First-principles data

Compound & Space group & Method & Result \\
\hline
Gd2GeI2 & P-3m1 & r2SCAN+rVV10 & rms displacement at 298 K (Gd, c) 0.099 Å; rms displacement at 298 K (Gd, perpendicular to c) 0.092 Å; rms displacement at 298 K (Ge, c) 0.097 Å; rms displacement at 298 K (Ge, perpendicular to c) 0.089 Å; rms displacement at 298 K (I, c) 0.107 Å; rms displacement at 298 K (I, perpendicular to c) 0.117 Å \\
high-pressure delta-vanadium pentoxide & - & r2SCAN & rms displacement at 298 K (V, a) 0.065 Å; rms displacement at 298 K (V, b) 0.063 Å; rms displacement at 298 K (V, c) 0.062 Å; rms displacement at 298 K (O, a) 0.074 Å; rms displacement at 298 K (O, b) 0.078 Å; rms displacement at 298 K (O, c) 0.081 Å \\
MgFe$_{3}$Cr$_{8}$O$_{16}$ (magnesium iron chromium oxide) & P$\bar{4}$m2, #115 & r2SCAN+U & rms displacement at 298 K (O, c) 0.068 Å; rms displacement at 298 K (O, perpendicular to c) 0.068 Å \\
K$_{2}$LiMnO$_{4}$ (potassium lithium manganese oxide) & C2/m, #12 & r2SCAN+U & rms displacement at 298 K (K, a) 0.133 Å; rms displacement at 298 K (K, b) 0.141 Å; rms displacement at 298 K (K, c) 0.120 Å; rms displacement at 298 K (Li, a) 0.129 Å; rms displacement at 298 K (Li, b) 0.110 Å; rms displacement at 298 K (Li, c) 0.122 Å \\